Simulation summary

When the (110) surface plane of silver mercury gallium sulfide (AgHg2GaS4) (space group I-42m, No. 121) (top layer half a layer of Hg, then S, from the bulk band edges) is calculated with r2SCAN meta-GGA, the ionization potential (IP) is 6.03 eV.

When manganese carbodiimide (10-14) (space group R-3m, No. 166) (top layer N, then MnC, from the bulk band edges) is calculated with r2SCAN meta-GGA, the ionization potential (IP) is 5.17 eV.

When half-Heusler YNiBi (111) (space group F-43m, No. 216) (top layer Y, then Ni, from the bulk band edges) is calculated with r2SCAN meta-GGA, the ionization potential (IP) is 3.03 eV.

When the (010) surface of Ca2LuRuO6 (space group P21/c) (ending in O over O and Ca, from the bulk band edges) is calculated with r2SCAN meta-GGA, the ionization potential (IP) is 5.78 eV.

We ran HSE06 hybrid DFT on Ba2P2TeO9 (001) (space group P-1, No. 2) (top layer Te, then O, from the bulk band edges) and found that its ionization potential (IP) is 6.92 eV.

When Ni3Fe4(PO4)6 (010) (space group P-1, No. 2) (top layer half a layer of O, then half a layer of O and FeO, from the bulk band edges) is calculated with HSE06 hybrid DFT, the ionization potential (IP) is 8.39 eV.

We ran HSE06 hybrid DFT on the (001) surface plane of barium copper oxide (BaCu2O2) (space group I41/amd, No. 141) (top layer half a layer of Ba, then O, from the bulk band edges) and found that its ionization potential (IP) is 3.90 eV.

When the (111) surface plane of copper cobalt fluoride (CuCoF4) (space group Cmmm, No. 65) (top layer 2 F, then CuCo, from the bulk band edges) is calculated with r²SCAN+U, the ionization potential (IP) is 6.68 eV.

When triclinic magnesium pyroborate (10-1) (top layer O, then Mg, from the bulk band edges) is calculated with r2SCAN meta-GGA, the ionization potential (IP) is 6.60 eV.

When cesium triborate (011) (space group P212121, No. 19) (top layer O, then CsB, from the bulk band edges) is calculated with r2SCAN meta-GGA, the ionization potential (IP) is 6.61 eV.

When Ba3Y2Cu2PtO10 (001) (space group C2/m, No. 12) (top layer half a layer of O, then Cu, from the bulk band edges) is calculated with HSE06 hybrid DFT, the ionization potential (IP) is 6.09 eV.

We ran HSE06 hybrid DFT on Cd4Te3Se (100) (space group P-43m, No. 215) (top layer half a layer of Cd, then TeSe, from the bulk band edges) and found that its ionization potential (IP) is 5.61 eV.

We ran r2SCAN meta-GGA on Ba2Cu2CoO2S2 (101) (space group I4/mmm, No. 139) (top layer half a layer of O, then Ba, from the bulk band edges) and found that its ionization potential (IP) is 3.09 eV.

When cobaltous hydroxide (110) (space group C2/m, No. 12) (top layer OH, then Co, from the bulk band edges) is calculated with r²SCAN+U+rVV10, the ionization potential (IP) is 4.54 eV.

We ran r²SCAN+rVV10 on VPS4 (11-1) (space group C2/m, No. 12) (top layer S, then S, P and V, from the bulk band edges) and found that its ionization potential (IP) is 6.00 eV.

We ran r²SCAN+U on CaLaCrWO6 (10-1) (space group Pc, No. 7) (top layer half a layer of O, then O, CaLaCrW, O, 2 O and 2 O, from the bulk band edges) and found that its ionization potential (IP) is 4.11 eV.

When the (001) surface of Ta2VF12 (space group P-1) (ending in F over F, F and Ta, from the bulk band edges) is calculated with HSE06 hybrid DFT, the ionization potential (IP) is 6.68 eV.

When the (110) surface of P2O5 (space group Fdd2) (ending in O over O and P, from the bulk band edges) is calculated with r2SCAN meta-GGA, the ionization potential (IP) is 10.94 eV.

We ran r2SCAN meta-GGA on the (10-10) surface plane of lanthanum manganese iron sulfide (La3MnFeS7) (space group P63, No. 173) (top layer S, then S and La, from the bulk band edges) and found that its ionization potential (IP) is 5.62 eV.

We ran HSE06 hybrid DFT on the (111) surface plane of Nb(S2)(P2S6) (space group Cmce, No. 64) (top layer S, then 2 S, from the bulk band edges) and found that its ionization potential (IP) is 6.10 eV.

When Ni(O2)2F2 (110) (space group Pca21, No. 29) (top layer O, then O and O, from the bulk band edges) is calculated with r²SCAN+rVV10, the ionization potential (IP) is 7.21 eV.

When Cd8Te7Se (110) (space group F-43m, No. 216) (top layer Cd4Te4, then Cd4Te3Se, from the bulk band edges) is calculated with HSE06 hybrid DFT, the ionization potential (IP) is 5.79 eV.

We ran HSE06 hybrid DFT on the (110) surface of V4Co5Sb5 (space group I-4) (ending in half a plane of Sb over Co, from the bulk band edges) and found that its ionization potential (IP) is 4.99 eV.

When the (010) surface plane of thallium iron selenide (TlFe2Se2) (space group Cmcm, No. 63) (top layer Tl, then Se, from the bulk band edges) is calculated with r2SCAN meta-GGA, the ionization potential (IP) is 2.86 eV.

When the (112) surface plane of titanium platinum aluminum antimonide (Ti2Pt2AlSb) (space group I-42d, No. 122) (top layer 2 Ti, then Pt, from the bulk band edges) is calculated with HSE06 hybrid DFT, the ionization potential (IP) is 4.17 eV.

We ran r²SCAN+rVV10 on the (001) surface plane of barium lanthanum bismuth sulfide (BaLaBi2S6) (space group P21/c, No. 14) (top layer Bi (out of BiS), then S, S (out of BiS), Ba, S, LaS, S, Bi, S, S, Bi, S, LaS, S, Ba and BiS, from the bulk band edges) and found that its ionization potential (IP) is 4.01 eV.

We ran HSE06 hybrid DFT on rubidium dihydrogen phosphite (010) (space group P21/c, No. 14) (top layer H (out of H2O), then Rb (out of RbO), half a layer of P2O2, O (out of RbO), 2 H, O, HO (out of H2O) and O, from the bulk band edges) and found that its ionization potential (IP) is 7.21 eV.

We ran HSE06 hybrid DFT on CuAlTeSe (110) (space group Cc, No. 9) (top layer Cu, then Te, from the bulk band edges) and found that its ionization potential (IP) is 5.47 eV.

When Ba2Cu(BO3)2 (31-1) (space group C2/m, No. 12) (top layer O, then B, from the bulk band edges) is calculated with HSE06 hybrid DFT, the ionization potential (IP) is 6.17 eV.

When the (131) surface of Cd5ZnO6 (space group C2/m) (ending in Cd5ZnO6 over Cd5ZnO6, from the bulk band edges) is calculated with r2SCAN meta-GGA, the ionization potential (IP) is 4.94 eV.

We ran r2SCAN meta-GGA on lanthanum(III) molybdate (110) (space group C2/c, No. 15) (top layer O, then half a layer of O, MoO, half a layer of O and O, from the bulk band edges) and found that its ionization potential (IP) is 8.45 eV.

We ran r2SCAN meta-GGA on the (111) surface of AlMo4S8 (space group F-43m) (ending in Mo over 3 S, from the bulk band edges) and found that its ionization potential (IP) is 3.59 eV.